{"formula": "cubic AlAg", "sg": "Fd-3m, No. 227", "case": "(001) face, 10.0 Å thick film", "xc": "HISS", "remark": "doubtful", "D(E) averaged from about 0.2 eV below to about 0.2 eV above E_F [states/eV per atom]": 0.330}